SrCa2YSe4 [#10], point defect V_Y⁰, 32-atom cell, from the pure elements
functional: rSCAN
remark: doubtful: it includes the strain energy of another functional's geometry
defect formation energy: 1.1 eV

YScGa [#129], point defect Ga_Sc⁰, 24-atom cell, from the pure elements
functional: r2SCAN+SOC
defect formation energy: -0.3 eV

ordered Sr0.5Ca1.5Zn [#99], point defect V_Ca⁰ (13-fold site), 24-atom cell, from the pure elements
functional: r2SCAN+SOC
defect formation energy: 1.6 eV

Tl3TaS3Se [#160], point defect V_Tl⁰, 32-atom cell, from the pure elements
functional: DFT (LDA)
remark: doubtful: it includes the strain energy of another functional's geometry
defect formation energy: 2.0 eV

Ta2Pd9Zn [P4/mmm], neutral Pd-on-Ta antisite, 24-atom cell, from the pure elements
functional: DFT-HSE06
remark: doubtful: it includes the strain energy of another functional's geometry
defect formation energy: 2.0 eV

MgLaCuZn [#216], point defect Zn_Mg⁰, 32-atom cell, from the pure elements
functional: DFT-PBEsol
defect formation energy: 0.3 eV

La2RuZn3 [R-3m], neutral Zn vacancy, 24-atom cell, from the pure elements
functional: PET-OMAD-S (machine-learned potential)
defect formation energy: 1.1 eV

Ti3Ir2Ge3 [#189], point defect V_Ge⁰, 24-atom cell, from the pure elements
functional: DFT (LDA)
remark: doubtful: it includes the strain energy of another functional's geometry
defect formation energy: 2.7 eV

SnMoTe4 [P-6m2], neutral Sn interstitial, 24-atom cell, from the pure elements
functional: DFT (LDA)
remark: doubtful: it includes the strain energy of another functional's geometry
defect formation energy: -0.5 eV

PtPd4InGe [#123], point defect In_Pd⁰, 28-atom cell, from the pure elements
functional: DFT-HSE06
remark: doubtful: it includes the strain energy of another functional's geometry
defect formation energy: 0.2 eV

In5GaAs2Sb4 [P1], neutral Sb vacancy (site 2 of 4), 36-atom cell, from the pure elements
functional: DFT-PBEsol
remark: doubtful
defect formation energy: 2.0 eV

IrCoPbO6 [#149], point defect V_O⁰, 27-atom cell, from the pure elements
functional: DFT (LDA)
remark: doubtful: it includes the strain energy of another functional's geometry
defect formation energy: 3.2 eV

Ag3Al [#15], point defect Al_Ag⁰ (next to 9 Ag and 3 Al), 32-atom cell, Ag-rich
functional: N12
remark: doubtful: it includes the strain energy of another functional's geometry
defect formation energy: 0.1 eV

Sr2Ca6IrPd [#225], point defect Ir_Ca⁰, 40-atom cell, from the pure elements
functional: DFT-PBEsol
defect formation energy: 0.5 eV

RaGaAs [#156], point defect V_Ga⁰, 27-atom cell, from the pure elements
functional: DFT-r2SCAN
remark: doubtful
defect formation energy: 0.0 eV

VSnPtS6 [#8], neutral vanadium self-interstitial, 27-atom cell, from the pure elements
functional: HSE06+D3(BJ)
remark: doubtful: it includes the strain energy of another functional's geometry
defect formation energy: -4.7 eV

Cd6ZnTe7 [#160], point defect V_Te⁰ (site 7 of 7), 42-atom cell, from the pure elements
functional: r2SCAN+rVV10
remark: doubtful: it includes the strain energy of another functional's geometry
defect formation energy: 3.0 eV

Mg14InBi [#123], point defect Mg_i⁰, 32-atom cell, from the pure elements
functional: PET-OMAD-S (machine-learned potential)
defect formation energy: 1.8 eV

SrHfP2O8 [#12], point defect O_i⁰, 36-atom cell, from the pure elements
functional: DFT-HSE06
defect formation energy: 1.9 eV

Ba2Mg6Ga3 [#157], point defect Mg_Ba⁰, 33-atom cell, from the pure elements
functional: TM
remark: doubtful: it includes the strain energy of another functional's geometry
defect formation energy: 1.9 eV

YScAgIn [#216], point defect Y_In⁰, 32-atom cell, from the pure elements
functional: DFT-PBEsol
defect formation energy: 2.8 eV

Ta2Ni5 [#15], point defect V_Ni⁰ (11-fold site), 28-atom cell, Ni-rich
functional: DFT-PBEsol
defect formation energy: 1.9 eV

ordered W0.75Mo0.25SSe0.5Te0.5 [#156], point defect Mo_Se⁰ (site 2 of 2), 36-atom cell, from the pure elements
functional: PET-OMat-S (machine-learned potential)
remark: doubtful: it includes the strain energy of another functional's geometry
defect formation energy: 4.6 eV

Hf3Ge [#1], point defect V_Hf⁰ (next to 3 Ge and 10 Hf), 32-atom cell, Hf-rich
functional: r2SCAN+SOC
remark: doubtful: it includes the strain energy of another functional's geometry
defect formation energy: 3.1 eV

Y5AgCu2 [I4/mcm], neutral C interstitial, 32-atom cell, from the pure elements
functional: DFT (LDA)
remark: doubtful: it includes the strain energy of another functional's geometry
defect formation energy: -0.2 eV

ordered Cd0.75Zn0.25S0.25Te0.75 [#38], point defect V_Te⁰ (next to 3 Cd and 1 Zn), 32-atom cell, from the pure elements
functional: DFT-HSE06
defect formation energy: 2.0 eV

ordered BaHf0.75Ti0.25O3 [#38], point defect Hf_Ba⁰ (site 1 of 2), 40-atom cell, from the pure elements
functional: DFT-r2SCAN
remark: doubtful: it includes the strain energy of another functional's geometry
defect formation energy: 3.7 eV

MnGeCl4 [#12], point defect Ge_Mn⁰, 36-atom cell, from the pure elements
functional: rVV10
defect formation energy: 0.7 eV

BaTiAs2O8 [#147], point defect Ti_i⁰, 36-atom cell, from the pure elements
functional: OFR2
remark: doubtful: it includes the strain energy of another functional's geometry
defect formation energy: -3.4 eV

Pb2Sn3HgTe6 [#2], point defect V_Te⁰ (next to 2 Hg, 1 Pb and 3 Sn), 36-atom cell, from the pure elements
functional: DFT (LDA)
defect formation energy: 0.9 eV

La5Ru2Zn [#69], point defect V_Zn⁰, 32-atom cell, from the pure elements
functional: DFT-r2SCAN
defect formation energy: 1.0 eV

ZrTi4VN6 [#1], point defect Vac_Ti⁰ (site 3 of 4), 36-atom cell, from the pure elements
functional: SevenNet-l3i5 (machine-learned potential)
defect formation energy: 3.3 eV